First-principles data

| crystal | symmetry | system | functional | remark | WF [eV] |
|---|---|---|---|---|---|
| Mg4In3Ga | P4/mmm | (110) surface, 6.8 Å film | HSE | - | 3.96 |
| GdNiAl | P-62m | (10-10) surface, 5.9 Å film | r²SCAN | - | 2.88 |
| Mg2InN | R-3m | (11-20) surface, 4.8 Å film | optB88-vdW | - | 3.85 |
| Y2Au2Pb | - | (100)-oriented film, ~8 Å thick, outermost Au replaced by Cu | r²SCAN | - | 3.46 |
| Cr2Pd2C | - | (10-11)-oriented film, thickness: approx. 7 Å, indexing: ordered cell, substitution: Mn for outermost Cr | GGA-PBEsol | doubtful | 4.62 |
| Nb2W3Mo4(0001) slab | P-3m1 | film thickness 16.6 Å | GGA-PBEsol | - | 4.14 |
| Ba2MgAu6Al | - | (11-20)-oriented film, thickness: approx. 10 Å, indexing: ordered cell, substitution: Pt for outermost Au | GAM | - | 3.51 |
| CrIrGa2(110) slab | Fm-3m | film thickness 10.7 Å | WC | - | 4.77 |
| Nb2WCrC2(110) slab | P4mm | film thickness 6.7 Å | HSE | - | 4.45 |
| LaRu2GeP(100) slab | I4mm | film thickness 6.2 Å | SG4 | - | 3.91 |
| V2NbTa2C5(110) slab | I4/mmm | film thickness 6.5 Å | r²SCAN | - | 3.66 |
| YZn2Ga2 | I4/mmm | (100) surface, 6.1 Å film | vdW-DF3-opt2 | - | 4.42 |
| LaAg2Sn(10-10) slab | P63/mmc | film thickness 12.4 Å | r2SCAN+SOC | - | 3.15 |
| WRh4Pt4 | I4/mmm | (110) surface, 11.5 Å film | r²SCAN | - | 5.11 |
| V4W5(001) slab | C2/m | film thickness 13.0 Å | GGA-PBEsol | - | 3.66 |
| Zr3N2(0001) slab | R-3c | film thickness 7.8 Å | optB88-vdW | - | 4.13 |